First-principles data

Compound & Case & Theory & Remark & Lattice relaxation energy in charge state +2, starting from the relaxed structure of charge state +1 [eV] & Huang–Rhys factor S for relaxation in charge state +2 from the geometry of charge state +1 & Effective harmonic phonon energy of the q = +2 potential energy curve in the +2/+1 configuration coordinate diagram [meV] & Lattice relaxation energy in charge state +1, starting from the relaxed structure of charge state +2 [eV] & Huang–Rhys factor S for relaxation in charge state +1 from the geometry of charge state +2 & Effective harmonic phonon energy of the q = +1 potential energy curve in the +2/+1 configuration coordinate diagram [meV] \\
\hline
baddeleyite-type HfO2 & Ta_i, total magnetization (μB): 1 for q = +2, 0 for q = +1 & HSE & such values missed their lab check & 0.77 & 22 & 26 & 0.73 & 21 & 25 \\